Calculated properties

With HSE06 on r²SCAN geometries, we obtain for an O atom (of a hydroxyl; neighbours Ga at 1.88 Å (which has 4 O), Zn at 2.10 Å (5 O), Zn at 2.23 Å (5 O); H at 0.973 Å; 0.97 Å from the defect) at interstitial H (charge +1; as a hydroxyl; nearest metals Ga at 2.4 Å, Zn at 2.5 Å, Zn at 2.7 Å, Zn at 2.8 Å and Ga at 2.9 Å) in am-InGaZnO4 (remark: such values missed their lab check; a learned potential made the glass; includes a lasting rearrangement of the glass) a C_Q(¹⁷O) of -6.13 MHz and a quadrupolar asymmetry of 0.85.
With r²SCAN-D4//ωB97X-D3(BJ), we obtain for dissociative ionization of gas-phase SiOCl2 by electron impact to give SiOCl⁺ + Cl + 2e⁻ (remark: not checked against measurements) a thermodynamic energy threshold E_thr at 0 K of 13.66 eV.
With RPA@PBEsol//r²SCAN+rVV10, we obtain for HCl/a-SiO2 (4.1 F nm⁻²) (molecular adsorption, coverage 0.69 nm⁻²) (remark: not checked against measurements; one small patch, and a learned potential made the glass; the surface is metastable, as it has a lower form) an adsorption energy E_ads (negative = exothermic) of -0.19 eV.
Calculations on interstitial O in amorphous In-Ga-Zn-O with an In:Ga:Zn atomic ratio of 1:1:4 (site geometry at q = 0: peroxide, O(1)–Zn 2.00 Å, O(1)–In 2.23 Å, O(2)–Zn 1.97, 1.98 Å) with DFT-HSE06 (remark: a learned potential made the glass; not checked against measurements, and a related check on crystals missed; a single hole may be bound too weakly; one site in one model; includes a lasting rearrangement of the glass; a lower form of another sort isn't counted) yield an effective electron–electron correlation energy U of -0.63 eV.
With optB88-vdW//r²SCAN+rVV10, we obtain for the reaction Ru(EtCp)2 → C14H17Ru* + H* (by C-H scission; Ru(EtCp)2 = bis(ethylcyclopentadienyl)ruthenium) at a full inhibitor layer of 1,2,4-triazole (bound by triazole → C2H3N3*; 3.8 per nm²) on clean (0001) surface of ruthenium (1.57 nm² supercell) (remark: not checked against measurements; the inhibitors move aside, over an unknown barrier) a reaction energy from the separated reactants to the adsorbed products of -0.13 eV.
With LAK on r²SCAN geometries, we obtain for an O atom (bonded to 1 In, 1 Ga and 2 Zn; 3.12 Å from the defect) at an O vacancy holding one H (charge +1; as H on metal; the missing O was bonded to 1 In and 2 Zn; nearest metals Zn at 1.9 Å, In at 2.1 Å, Zn at 2.4 Å, Zn at 3.0 Å and Zn at 3.0 Å) in amorphous InGaZnO_x (In/Ga/Zn molar ratio 1/3/6) (remark: such values missed their lab check; a learned potential made the glass) a C_Q(¹⁷O) of -2.27 MHz.
With r²SCAN ΔSCF on r²SCAN+rVV10 geometries, we obtain for an F atom (in C2F3O2; bonded to C; one of 3 alike) of reacted CF3COOH (split into C2F3O2 (on Si) and H (on Si)) on bare Si(100) p(2×2) surface with tilted dimers (surface coverage 0.85 nm⁻²) (remark: not checked against measurements; other products may be lower) a ΔBE(F 1s) vs. F bonded to C in CF3COOH(g) of -2.06 eV, a F 1s XPS shift due to initial-state effects, relative to C-bound F in CF3COOH vapor of -0.49 eV and a F 1s BE shift due to final-state effects, referenced to F bound to C in CF3COOH vapor of -1.57 eV.
Calculations on substitutional Br at a top-layer Al site of the Al-terminated Al3Ti(110) surface (relaxed Br position: off-site) with rev-vdW-DF2 yield a Br height above the topmost atoms of the clean surface of 1.31 Å, an off-site displacement of Br of 1.99 Å, a shortest d(Br–Al) of 2.38 Å, a shortest d(Br–Ti) of 2.80 Å, a Bader charge on Br of -0.77 e and a largest shift in a host atom's position of 0.22 Å.
With transition-state theory on rev-vdW-DF2//r²SCAN+rVV10, we obtain for the reaction Ru(EtCp)* + H2 → RuH* + EtCpH on hydroxylated monoclinic ZrO2(-111), with 4.5 bridging OH per nm², carrying the product of O-H* + Ru(EtCp)2 → O-Ru(EtCp)* + EtCpH (1.33 nm² cell, gas at 10 Pa) (remark: not checked against measurements; the precursor's own reaction is doubtful) an activation energy from the local Arrhenius slope for gaseous product desorption at 250 °C of 2.62 eV and a log10 of the rate coefficient for desorption of the gaseous product in s⁻¹ at 250 °C of -6.2.
Calculations on the dissociation of adsorbed N(CH3)2 into adsorbed CH3NCH2 and H on the Si-terminated (111) surface of C54-phase TiSi2 with 8.8 preadsorbed Si atoms per nm² (surface cell area 1.36 nm²) with r²SCAN+rVV10//rev-vdW-DF2 (remark: not checked against measurements) yield a reaction energy with each species adsorbed separately of 0.25 eV.
With RPBE//r²SCAN+rVV10, we obtain for the reaction Hf* + 4 F* + HBr(g) → Hf vacancy + HfF3Br(g) + HF(g) at a top Hf atom (originally bonded to 6 F) on amorphous HfOF2 (a-HfOF2) (1.39 nm² surface cell) (remark: r2SCAN+rVV10 missed its lab check on which materials etch; one site of one small amorphous model) an overall ΔE per removed atom of 0.98 eV.
Calculations on the reaction CCCHCHCHCHCHO* → CHCHCHCHCHCC* + O* on Cu(111) with harmonic transition-state theory on optB88-vdW//rev-vdW-DF2 (remark: the same calculation in rev-vdW-DF2 missed its lab check on barriers) yield a log10 k_fwd (s⁻¹) at 200 °C of -4.0, a log10 k_fwd (s⁻¹) at 300 °C of -0.9, a log10 k_fwd (s⁻¹) at 400 °C of 1.2 and a log10(k_rev/s⁻¹) at 300 °C, per site at unit coverages of 5.5.
With DFT-r2SCAN, we obtain for pyrite-type O2Os an a of 4.879 Å.
With r²SCAN+rVV10, we obtain for the reaction La-O + H2O → La-OH + H-O of one molecule with one La-O bond in amorphous La2Si2O7 (at one 2.51 Å bond picked as typical, with the attacked La bonded to 7 O, and the leaving O to 1 Si and 2 La at angles of 97° and 136° to the bond, in the product) (remark: a learned potential made the glass; other bonds change too) an atoms-in-molecules (AIM) charge on the La undergoing attack of 2.19 e, a q_Bader(leaving O) of -1.50 e, a Bader charge on the O atom of the molecule of -1.30 e and a partial charge (Bader) on the transferred H of 0.67 e.
With rev-vdW-DF2 on r²SCAN+rVV10 geometries, we obtain for one Bi atom on free-standing monolayer h-BN with a six-atom hole (one ring) (remark: the same calculation in r2SCAN+rVV10 missed its lab check) an adsorption energy at the most stable site, relative to the isolated atom (positive = bound) of 4.75 eV and an energy of the lowest-energy site referenced to the adatom on the pristine sheet of -4.57 eV.
With transition-state theory on r²SCAN+rVV10, we obtain for the reaction P-O + HF → P-F + H-O of one molecule with one P-O bond in phosphosilicate glass (PSG) with P:Si = 1:8 (Si32P4O74 model) (P–O scission at a site chosen as representative, 1.55 Å bond, target P bound to 4 O, leaving-group O shared by 1 P and 1 Si with a bridging angle of 147°) (remark: not checked against measurements; the glass is a bond-switching model; other bonds change too; the highest of 3 saddles; the H passes by way of another atom; a higher saddle may lie on the way; no tunnelling or back reaction) a log₁₀(k0/s⁻¹) at 900 °C, with the zero-point term absorbed into the prefactor k0 of 13.0.